MS1 run on TiMo2AlN4 in P3m1 finished: DOS near EF (about ±0.2 eV) = 0.399 states/eV per atom
r²SCAN+rVV10 run on V2S5 in P21/m finished: volume per atom = 20.2 Å³ per atom
r²SCAN run on Na2AcYSe4 in P2/m (remark: without LO-TO splitting) finished: ω_max(Γ) = 195 cm-1
HSE run on Rh5Cu in P4/mmm, P = 4 GPa finished: DOS near EF (about ±0.2 eV) = 0.865 states/eV per atom